Computed values

compound & case & functional & result \\
\hline
the transition state of the gas-phase ligand exchange TaI5 + TiCl4 → TaClI4 + TiCl3I & singlet path, step 1 of 2 & ωB97X-D3(BJ) & Ta-I distance (bond that the reaction breaks) 2.63 Å; Ta-I Mayer bond order (bond that the reaction breaks) 1.23; Ti-Cl distance (bond that the reaction breaks) 2.16 Å; Ti-Cl Mayer bond order (bond that the reaction breaks) 1.16; Ta-Cl distance (bond that the reaction forms) 4.13 Å; Ta-Cl Mayer bond order (bond that the reaction forms) 0.03 \\
reactant adduct in the vapor-phase ligand-exchange step TaH$_{2}$I$_{3}$ + BH$_{3}$ → TaH$_{3}$I$_{2}$ + BH$_{2}$I & total electron spin 0 & ωB97X-D3(BJ) & Ta-I distance (bond that the reaction breaks) 2.63 Å; Ta-I Mayer bond order (bond that the reaction breaks) 1.24; B-H distance (bond that the reaction breaks) 1.27 Å; B-H Mayer bond order (bond that the reaction breaks) 0.57; Ta-H distance (bond that the reaction forms) 1.96 Å; Ta-H Mayer bond order (bond that the reaction forms) 0.36 \\
gas-phase protolysis TaH3Cp2 + HI → TaH2Cp2I + H2 & - & ωB97X-D3(BJ) & Ta-I distance (new bond in the first product) 2.84 Å; Ta-I Mayer bond order (new bond in the first product) 0.88; Hirshfeld charge on the Ta in the first product 0.31 e; H-H distance (new bond in the second product) 0.76 Å; H-H Mayer bond order (new bond in the second product) 1.00 \\